Simulation summary

[r2SCAN+U] murdochite-type Ni6MnO8: C11 = 328 GPa, C12 = 113 GPa, C44 = 88.6 GPa
[r²SCAN] ZnAl4O7 (C2/c): C46 = 20.9 GPa
[r2SCAN+rVV10] C10H8N2O (P-1): C11 = 19.9 GPa, C12 = 6.9 GPa, C13 = 5.0 GPa, C22 = 22.0 GPa, C23 = 5.6 GPa, C33 = 29.2 GPa
[r2SCAN+U] Ni5HfO4(BO3)2 (Pnma): C11 = 309 GPa, C12 = 114 GPa, C13 = 131 GPa, C22 = 257 GPa, C23 = 104 GPa, C33 = 374 GPa
[r2SCAN+U] SnVF4 (C2/c): C11 = 78.3 GPa, C12 = 43.4 GPa, C13 = 44.5 GPa, C22 = 79.0 GPa, C23 = 45.1 GPa, C33 = 108 GPa
[r²SCAN] Ba2PdCuN (P4/mmm): C11 = 106 GPa, C12 = 32.5 GPa, C13 = 24.1 GPa, C33 = 162 GPa, C44 = 16.7 GPa, C66 = 27.0 GPa
[r²SCAN] Rb2In2(Te4O10)(TeO3)2 (P-1): C44 = 18.0 GPa, C55 = 29.3 GPa, C66 = 13.1 GPa, C14 = -4.2 GPa, C15 = 0.5 GPa, C16 = 5.2 GPa
[r²SCAN] YCu3S3 (P-31m): C11 = 151 GPa, C12 = 59.4 GPa, C13 = 51.1 GPa, C33 = 155 GPa, C44 = 29.4 GPa, C15 = -9.2 GPa
[r²SCAN] V12CrSn3 (Pmmm): C44 = 60.7 GPa, C55 = 46.3 GPa, C66 = 60.7 GPa
[r²SCAN] Sc6PtAs2Se3 (C2/m): C11 = 170 GPa, C12 = 37.7 GPa, C13 = 45.9 GPa, C22 = 154 GPa, C23 = 72.8 GPa, C33 = 146 GPa
[r2SCAN+rVV10] Rb4Ge(P2S6)2 (C2/c): C11 = 22.8 GPa, C12 = 9.3 GPa, C13 = 7.3 GPa, C22 = 21.1 GPa, C23 = 11.2 GPa, C33 = 36.0 GPa
[r²SCAN] SrCaRh2Zn (Imm2): C44 = 21.7 GPa, C55 = 26.7 GPa, C66 = 41.2 GPa
[r2SCAN+rVV10] Sn3TeSe3 (P21/m): C11 = 35.9 GPa, C12 = 26.8 GPa, C13 = 18.3 GPa, C22 = 68.3 GPa, C23 = 24.0 GPa, C33 = 70.5 GPa
[r²SCAN] ScTiCu4Ga2 (P4/mmm): C11 = 233 GPa, C12 = 49.9 GPa, C13 = 117 GPa, C33 = 167 GPa, C44 = 89.8 GPa, C66 = 23.6 GPa
[r²SCAN] ordered Ba0.75Sr0.25Au (Im-3m): C11 = 62.4 GPa, C12 = 25.1 GPa, C44 = 14.0 GPa
[r2SCAN+rVV10] C6H18FeHgN4S5Sb2 (P-1): C44 = 6.4 GPa, C55 = 6.6 GPa, C66 = 8.3 GPa, C14 = 0.1 GPa, C15 = -1.6 GPa, C16 = -0.2 GPa
[r2SCAN+rVV10] LaYTe6 (Amm2): C44 = 15.5 GPa, C55 = 14.9 GPa, C66 = 53.1 GPa
[r²SCAN] LaTmO3 (Pnma): C44 = 73.1 GPa, C55 = 74.9 GPa, C66 = 81.8 GPa
[r²SCAN] Y2FeNi3P4 (P-4m2): C11 = 209 GPa, C12 = 99.3 GPa, C13 = 103 GPa, C33 = 242 GPa, C44 = 85.6 GPa, C66 = 58.4 GPa
[r²SCAN] Ti5Mo (P-1): C24 = -0.5 GPa, C25 = 0.9 GPa, C26 = -2.7 GPa, C34 = 3.1 GPa, C35 = -4.3 GPa, C36 = 1.5 GPa
[r²SCAN] Cd4Al6O12S (I-43m): C11 = 144 GPa, C12 = 90.4 GPa, C44 = 40.9 GPa
[r2SCAN+U] Y2NiCoO6 (R-3): C15 = -29.2 GPa
[r²SCAN] NiCrTiS4 (Imma): C11 = 156 GPa, C12 = 66.9 GPa, C13 = 51.9 GPa, C22 = 163 GPa, C23 = 66.7 GPa, C33 = 114 GPa
[r²SCAN] FePt5 (P4/mmm): C11 = 403 GPa, C12 = 136 GPa, C13 = 203 GPa, C33 = 330 GPa, C44 = 75.9 GPa, C66 = 35.4 GPa